First-principles data

Formula & Symmetry & Case & Functional & Remark & Result & experimental value \\
\hline
L10 NiFe & P4/mmm & - & GGA-PBEsol & - & density of states within about 0.2 eV of the Fermi energy 0.645 states/eV per atom; ⟨vF⟩ 4.547 10⁵ m/s; DOS spin polarization near EF -31.27 %; largest local magnetic moment (spin contribution) 2.535 μB & Fe0.5Ni0.5 (alloy, Fm-3m): ordered moment 2.54 μB (single crystal, for Fe, 300 K, disordered, neutron scattering) \\
rhombohedral CoFe & R-3m & - & LDA & doubtful & E_f -0.02 eV per atom & - \\
rhombohedral ScZnInO4 & R3m & under biaxial strain of +2.25% in the (11-20) plane, other dimensions fixed & r²SCAN & - & reciprocal of the direction-averaged inverse hole effective mass 1.953 m₀; mean biaxial stress (tension positive) 7.041 GPa & - \\
trigonal ordered Sn0.25Si0.25Ge0.5 & P3m1 & under biaxial strain of +2% in the (0001) plane & GFN1-xTB (tight binding) & - & E_strained − E_unstrained 7.486 meV per atom; mean biaxial stress (tension positive) 2.296 GPa & - \\
trigonal HfSSe & P3m1 & uniaxially strained by +2% along [11-20] & HSE & - & calculated Eg^dir 2.235 eV & - \\
ZrTi3O8 & Cm & at 10 GPa & GGA-PBEsol & doubtful & effective mass of electrons 2.00 m₀ & - \\
monoclinic SrC2N2S2 & C2/c & under biaxial strain of -3% in the (001) plane & HSE06@PBE & - & calculated Eg^dir 5.027 eV & - \\
RuIr & R-3m & - & r²SCAN & - & density of states within about 0.2 eV of the Fermi energy 0.855 states/eV per atom; ⟨vF⟩ 7.288 10⁵ m/s & - \\
tetragonal Ni5Cd4Ga & P4/m & at the lattice parameters of Ni5Zn4Ga & r²SCAN & - & density of states within about 0.2 eV of the Fermi energy 0.459 states/eV per atom & - \\
hexagonal HfNbAlC & P-6m2 & - & GGA-PBEsol & - & density of states within about 0.4 eV of the Fermi energy 0.367 states/eV per atom & - \\
trigonal ordered Ga0.5Al2.5N2As & P3m1 & under biaxial strain of +3% in the (0001) plane & GGA-PBEsol & - & density of states within about 0.4 eV of the Fermi energy 0.093 states/eV per atom & - \\
hexagonal Cd2BiCl & P-6m2 & - & PET-OMat-S (machine-learned potential) & - & average volume per atom 34.2 Å^3/atom & - \\
orthorhombic ordered Ge0.0625Si0.9375 & Amm2 & - & optB88-vdW & - & reciprocal of the direction-averaged inverse hole effective mass 0.223 m₀ & - \\
rhombohedral Er2Mn5Fe6Co6 & R-3m & - & GGA-PBE & - & lattice parameter along the a axis 8.355 Å; c-axis length 12.09 Å & - \\
NiPS3 & C2/m & +1% biaxial strain in the (001) plane & r²SCAN & doubtful & effective mass of electrons 1.80 m₀ & - \\
trigonal PbVGe2 & P3m1 & - & r²SCAN & - & density of states within about 0.4 eV of the Fermi energy 0.638 states/eV per atom; DOS spin polarization near EF 35.60 %; largest local magnetic moment (spin contribution) 2.463 μB & - \\
GaBPSb & Pmm2 & - & LDA & - & average volume per atom 18.2 Å^3/atom & - \\
monoclinic ordered PdSe1.5S0.5 & P21 & under biaxial strain of +1.5% in the (001) plane, other dimensions fixed & rev-vdW-DF2 & - & calculated energy gap 0.00 eV & - \\
tetragonal La2FeCoSi2 & P-4m2 & - & GGA-PBE & - & density of states within about 0.2 eV of the Fermi energy 0.525 states/eV per atom; Hill-averaged shear modulus GH 39.78 GPa; Hill-averaged Young's modulus 96.53 GPa; C11 163.8 GPa; C12 54.47 GPa; C13 31.70 GPa & - \\
AlGa2N3 & Cc & - & GGA-PBEsol & - & reciprocal of the direction-averaged inverse hole effective mass 0.476 m₀ & - \\
PtAg3 & Pm-3m & - & GGA-PBEsol & - & ⟨vF⟩ 8.407 10⁵ m/s & - \\
triclinic ordered MgSn0.25Ge0.25Si0.5N2 & P1 & - & HSEsol & - & calculated Eg^dir 4.032 eV & - \\
hexagonal tantalum diselenide (TaSe2) & P63/mmc & - & LDA & - & density of states within about 0.2 eV of the Fermi energy 0.830 states/eV per atom & - \\
Ge2Sn5C5 & P3m1 & - & MACE-MPA-0 (machine-learned potential) & doubtful: it includes the strain energy of another functional's geometry & E_f 1.17 eV per atom & - \\
Co2Si-type dinickel germanide & - & under biaxial strain of -3% in the (100) plane, other dimensions fixed & WC & - & density of states within about 0.4 eV of the Fermi energy 0.433 states/eV per atom; E_strained − E_unstrained 34.15 meV per atom; mean biaxial stress (tension positive) -16.61 GPa & - \\
face-centered cubic gold & - & - & LDA & - & density of states within about 0.2 eV of the Fermi energy 0.280 states/eV per atom; ⟨vF⟩ 13.46 10⁵ m/s; Hill-averaged shear modulus GH 25.23 GPa; Hill-averaged Young's modulus 72.56 GPa; C11 213.7 GPa; C12 186.0 GPa & shear modulus 27.6 GPa, Young's modulus 82.7 GPa (fcc), C11 192.3 GPa (fcc, 298 K), C12 157 GPa (fcc, single crystal, 298 K) \\
trigonal Ti2Pt3Se10 & P-3m1 & - & LDA & doubtful: it includes the strain energy of another functional's geometry & E_f -0.68 eV per atom & - \\
orthorhombic NaAs & P212121 & at a pressure of 4 GPa & GGA-PBEsol & - & lattice parameter along the a axis 5.711 Å; ρ 3.839 g cm⁻³; ⟨dNN⟩ 2.617 Å; minimum first-shell distance around Na 2.799 Å; distance from Na to its farthest first-shell neighbor 3.110 Å; ΔV/V0 -11.29 % & - \\
monoclinic Ti3VO8 & Cm & - & GGA-PBE & - & minimum first-shell distance around V 1.666 Å; distance from V to its farthest first-shell neighbor 1.666 Å & - \\
In3Al3N4P2 & P3m1 & at 9 GPa & MACE-MPA-0 (machine-learned potential) & - & average volume per atom 14.9 Å^3/atom & - \\
RuVO4 & Cmmm & -0.5% biaxial strain in the (001) plane & PBEsol+U & - & average volume per atom 10.0 Å^3/atom & - \\
L12 Pd3Sn & Pm-3m & - & GGA-PBE & - & K0 150 GPa & - \\